Computed values

Task: estimate the r2SCAN+rVV10 result for TlNbO2F2 [Pc].
Answer: formation energy -2.74 eV/atom